{"compound": "δ′-Ti2N", "space_group": "I4_1/amd", "system": "substitutional Al on the Ti site, 25% Al substitution", "method": "DFT-PBEsol", "density of states within about 0.4 eV of the Fermi level [states/eV per atom]": 0.509}
{"compound": "PtIr7", "space_group": "Fm-3m", "system": "neutral Ir antisite on the Pt site, cell size N_atoms = 32", "method": "DFT-r2SCAN", "density of states within about 0.4 eV of the Fermi level [states/eV per atom]": 0.976}